At the r2SCAN+rVV10 level, the etch step (*O)2SiF2 + HF(g) → (*O)SiF3 + *OH (HF breaking the Si-O back bond; once the site has reacted with 2 HF) on bare siloxane-reconstructed α-quartz SiO2(0001) (1.44 nm² cell) (remark: one edge is a state of the slab's back) shows a highest occupied level of the slab (before the step, relative to vacuum) of -8.85 eV and a lowest unoccupied level of the slab (before the step, relative to vacuum) of -2.51 eV.